DFT results

Calculations on an In atom (neighbours O at 2.05, 2.06, 2.14, 2.24, 2.48 and 2.55 Å; nearest metal Ga at 3.05 Å; 2.73 Å from the defect) at interstitial H (charge +1; as a hydroxyl; nearest metals Zn at 2.3 Å, Ga at 2.6 Å, In at 2.6 Å, In at 2.7 Å and Ga at 2.9 Å) in amorphous In-Ga-Zn-O (In:Ga:Zn = 2:3:1) with HSE06 ΔSCF on r2SCAN geometries (remark: not checked against measurements; a learned potential made the glass; without the cell's charged background, about 0.2 eV higher per unit of positive charge) yield a core-electron binding energy shift ΔCEBE of In 3d from the In mean in the defect-free film of 0.23 eV.

With r2SCAN ΔSCF, we obtain for an In atom (with a share of the trapped electrons; neighbours O at 2.07, 2.10, 2.26 and 2.29 Å; nearest metal In at 2.83 Å; 1.98 Å from the defect) at an O vacancy holding one H (charge -1; as H on metal; the missing O was bonded to 2 In and 2 Zn; nearest metals In at 1.7 Å, In at 2.0 Å, Zn at 2.3 Å, Zn at 2.9 Å and Ga at 3.6 Å) in amorphous In-Ga-Zn-O (In:Ga:Zn = 5:1:3) (remark: not checked against measurements; a learned potential made the glass; it may ionize in a larger cell; metals trap two of the electrons, and in HSE06 such forms are almost never as stable as charge +1; without the cell's charged background, about 0.2 eV higher per unit of positive charge) a core-electron binding energy shift ΔCEBE of In 3d from the In mean in the defect-free film of -0.51 eV.